DFT results

Crystal  Space group  Case  Theory  Remark  Result
CH3NCH adsorbed on Mo/N-terminated β-Mo2N(001)  -  -  RPBE//rev-vdW-DF2  the same calculation in rev-vdW-DF2 missed its lab check  formation energy (against CH4(g), NH3(g) and H2(g)) 2.33 eV
single Ru atom on unsupported 1H-phase MoSe₂ monolayer with one substitutional O at an upper-face Se site  -  -  RPBE on r2SCAN+rVV10 geometries  not checked against measurements; assumes that the spin changes freely  barrier to pass through the sheet from its deepest site 1.39 eV
low-cristobalite SiO₂(101) with 4.9 single silanol groups per square nanometre  -  reaction O-HfCl3* + HCOOH → O-HfCl2(O2CH)* + HCl (co-reactant's ligand exchange; following O-H* + HfCl4 → O-HfCl3* + HCl; the grafted Hf is bonded to one O and one OH of the surface), surface supercell of 1.63 nm²  transition-state theory on HSE06-D3(BJ)//r2SCAN+rVV10  r2SCAN+rVV10 missed its lab check on barriers; the products lie above the transition state; the saddle may be that of another motion  log10 of the rate constant of crossing the barrier in s⁻¹ (from the adsorbed state, 400 °C) 7.0
indium gallium zinc oxide (InGaZnO₄)  P2/m  Hf_{In}-V_{O}, ordered cation arrangement, In site coordinated by 6 O (mean bond 2.19 Å), O site coordinated by 1 Ga + 3 In (mean bond 2.15 Å), magnetization 1 μB in the +2 charge state and 0 μB in the +1 charge state, metastable geometry in the +1 charge state  DFT-r2SCAN  one charge is never the lowest (negative U); the pair isn't bound at some charges; such values missed their lab check  relaxation energy (charge +2, from the geometry of charge +1) 0.94 eV; Huang Rhys factor (charge +2, from the geometry of charge +1) 47; effective phonon energy (charge +2, along the +2/+1 configuration coordinate) 16 meV; effective phonon energy (charge +1, along the +2/+1 configuration coordinate) 17 meV; emission width at 0 K (hole capture at charge +1) 0.43 eV